Computed values

* Ta2ScYO8 in P2, monoclinic: GGA-PBEsol (remark: doubtful) hole conductivity effective mass (directional harmonic mean) 2.814 m_e